{"compound": "hexagonal NiMoN₂", "space_group": "P6₃/mmc, No. 194", "method": "r²SCAN", "B0 [GPa]": 288}
{"compound": "tetragonal ZnSbAs", "space_group": "P4₁2₁2, No. 92", "method": "r²SCAN", "B0 [GPa]": 52}
{"compound": "antiperovskite Mn3CuN", "space_group": "Pm-3m", "method": "r²SCAN", "B0 [GPa]": 133}
{"compound": "rhombohedral HoOs₃IrP₁₂", "space_group": "R3̄, No. 148", "method": "r²SCAN", "B0 [GPa]": 188}
{"compound": "hexagonal PaC", "space_group": "P6₃/mmc, No. 194", "method": "r²SCAN", "B0 [GPa]": 183}
{"compound": "hexagonal LiBC", "space_group": "P6₃/mmc, No. 194", "method": "r²SCAN", "B0 [GPa]": 159}
{"compound": "monoclinic NaCuAl₂Te₄", "space_group": "C2, No. 5", "method": "r²SCAN+rVV10", "B0 [GPa]": 40}
{"compound": "orthorhombic MnGaN₂", "space_group": "Pna2₁, No. 33", "method": "r²SCAN", "B0 [GPa]": 172}
{"compound": "MoO3", "space_group": "Ama2", "method": "r²SCAN+U", "B0 [GPa]": 45}
{"compound": "cubic TaCr₂", "space_group": "Fd3̄m, No. 227", "method": "r²SCAN+rVV10", "B0 [GPa]": 265}
{"compound": "hexagonal SrPtSb", "space_group": "P6̄m2, No. 187", "method": "r²SCAN+rVV10", "B0 [GPa]": 70}
{"compound": "orthorhombic Si₂ON₂", "space_group": "Pbcn, No. 60", "method": "r²SCAN", "B0 [GPa]": 131}
{"compound": "FeCoB", "space_group": "Fmmm", "method": "r²SCAN", "B0 [GPa]": 263}
{"compound": "MgFe2PdO6", "space_group": "R3", "method": "r²SCAN+U", "B0 [GPa]": 200}
{"compound": "triclinic Zn₇Al₂(Br₂)₂(OH)₁₄Cl₂F₄", "space_group": "P1̄, No. 2", "method": "r²SCAN+rVV10", "B0 [GPa]": 40}
{"compound": "rhombohedral MoS₂", "space_group": "R3̄m, No. 166", "method": "r²SCAN+rVV10", "B0 [GPa]": 56, "experiment": "MoS2 (P63/mmc): bulk modulus 53.4 GPa"}
{"compound": "rhombohedral CaIrAl₄As₂", "space_group": "R3̄m, No. 166", "method": "r²SCAN", "B0 [GPa]": 82}
{"compound": "SrPt", "space_group": "P63/mmc", "method": "r²SCAN+rVV10", "B0 [GPa]": 65}
{"compound": "rhombohedral Cu₄Co₃AlO₈", "space_group": "R3̄m, No. 166", "method": "r²SCAN+U", "B0 [GPa]": 196}
{"compound": "monoclinic PbPd₃O₈", "space_group": "Pm, No. 6", "method": "r²SCAN", "B0 [GPa]": 63}
{"compound": "monoclinic Nb₂VMo₂ReAl₂", "space_group": "C2, No. 5", "method": "r²SCAN", "B0 [GPa]": 213}
{"compound": "Cd2Ni3O8", "space_group": "C2/m", "method": "r²SCAN+U", "B0 [GPa]": 163}
{"compound": "hexagonal ScC", "space_group": "P6̄m2, No. 187", "method": "PBEsol", "B0 [GPa]": 158}
{"compound": "rhombohedral Sc₂TeSe", "space_group": "R3m, No. 160", "method": "r²SCAN", "B0 [GPa]": 78}
{"compound": "cubic ScZrFe₄", "space_group": "F4̄3m, No. 216", "method": "r²SCAN", "B0 [GPa]": 131}
{"compound": "orthorhombic Cd₂PI", "space_group": "Pna2₁, No. 33", "method": "r²SCAN+rVV10", "B0 [GPa]": 35}
{"compound": "orthorhombic BeCo₂O₄", "space_group": "Imma, No. 74", "method": "r²SCAN", "B0 [GPa]": 237}
{"compound": "monoclinic Li₅Cu(PO₄)₂", "space_group": "P2₁/m, No. 11", "method": "r²SCAN+U", "B0 [GPa]": 81}
{"compound": "orthorhombic BeZn₈As₆", "space_group": "Cmm2, No. 35", "method": "r²SCAN", "B0 [GPa]": 72}
{"compound": "monoclinic TiAgAu₃", "space_group": "Cm, No. 8", "method": "LDA", "B0 [GPa]": 182}
{"compound": "SnPTe3", "space_group": "R-3", "method": "r²SCAN", "B0 [GPa]": 14}
{"compound": "HgPd2Se3", "space_group": "P-3m1", "method": "r²SCAN", "B0 [GPa]": 58}